Simulation summary

Calculations on C$_2$H$_4$ adsorbed on bare rutile-phase TiO$_2$(110) (coverage 0.87 per nm², intact) with r²SCAN+rVV10 yield a shortest bond from adsorbate C to surface Ti of 2.93 Å, a largest change in C-C bond length on adsorption of 0.008 Å and a largest change in C-H bond length on adsorption of 0.002 Å.